Calculated properties

According to r²SCAN, an O atom (bonded to 2 In and 1 Ga; 3.06 Å from the defect) at an O vacancy holding one H (charge -1; as H on metal; the missing O was bonded to 1 In, 2 Ga and 1 Zn; nearest metals Ga at 1.9 Å, Ga at 2.2 Å, In at 2.3 Å, Ga at 2.9 Å and Zn at 3.0 Å) in a-InGaZnO₄ at a low density of 4.75 g/cm³ (remark: such values missed their lab check; a learned potential made the glass; metals trap two of the electrons, and in HSE06 such forms are almost never as stable as charge +1) has an oxygen-17 quadrupolar coupling C_Q of 6.23 MHz and a quadrupolar asymmetry of 0.27.